Computed values

4H-SiC, magnesium-carbon pair (Mg_Si–C_Si), 4H polytype, charge state +1, point group Cs; PBEsol at r2SCAN's lattice (remark: the ground state's spin is unsure); bond length C-C (the shortest at the defect): 1.432 Å